Calculations on KScSSe [R3m] with r²SCAN yield a volume of 25 Å³ per atom.
Calculations on Ru3Co3Pt2Ni2 [#99] with GGA-PBEsol yield a net moment of 0.4 μB per atom.
With WC, we obtain for InGaAlSb3 [#8] (-3% uniaxial deformation along [001]) (remark: doubtful: the result may owe much to the strain of another method's geometry) a theoretical band gap of 0.2 eV.
With MACE-MPA-0 (machine-learned potential), we obtain for TaCoGe [#93] a transverse speed of sound in a polycrystal of 2.213 km/s and an elastic Debye temperature of 293.3 K.
With EAM (force field), we obtain for Ti2W5 [#69] (remark: without LO-TO splitting) a top optical phonon of 279 cm⁻¹.
With PBEsol+DMFT, we obtain for RhSn4 [#152] (biaxial ε_∥ = -1%, (11-20) plane) a largest lasting moment of a d shell in the paramagnet of 0.000 μB, a largest instantaneous moment of a d shell of 1.149 μB and a mass enhancement of the quasiparticles of 1.020.
Calculations on CoPtRu2Al4 [#99] (with the lattice vectors of CoPtNi2Al4) with r²SCAN yield a density of states within about 0.2 eV of the Fermi level of 0.427 states/eV per atom.
Calculations on Pt3Ni4Cu [#139] with AM05+SOC yield a density of states within about 0.2 eV of the Fermi level of 1.576 states/eV per atom, a largest spin moment on one atom of 0.487 μB and a largest orbital moment on one atom, in size of 0.078 μB.